First-principles data

Crystal; Space group; System; Method; Remark; Magnetization M [μ_B/atom]; experimental value
tetragonal La₂FeAlO₆; P4/mmm; at a pressure of 4.5 GPa; RPBE; doubtful; 0.3; -
orthorhombic Fe₃CoPdNi₇; Pmm2; biaxially strained by -0.75% in the (001) plane; PBEsol; -; 1.2; -
spinel MnO₂; -; -; PW91; -; 1.0; -
monoclinic MnFe₂; C2/m; uniaxial strain ∥ [100]: -0.75%; PBEsol; doubtful; 0.0; -
rhombohedral AgFeOTe; R3m; -; SCAN; not the ground state; 1.0; -
YCrO3; Pnma; spins ferromagnetic; PBE; -; 0.6; -
triclinic CuFeV₄O₁₂; P-1; uniaxial strain ∥ [100]: -0.5%; LDA; -; 0.3; -
trigonal CrFeBi₂; P-3m1; cell parameters taken from CrFeSb₂; PBEsol; -; 0.7; -
hexagonal SnFe₃Ge₂; P-6m2; alternating spin-up and spin-down (0001) planes; PBEsol; -; 0.0; -
cubic FeCr₂O₄; Fd-3m; biaxially strained by +2% in the (001) plane; PBE; -; 0.3; unstrained FeCr2O4 (spinel, Fd-3m): saturation moment per atom 0.12 μB (4 K)
Ba2FeTaO6; P4/mmm; -1.5% uniaxial strain along [110]; PBEsol; not the ground state; 0.4; -
BaSrRu2O6; Imm2; -; PBEsol; -; 0.3; -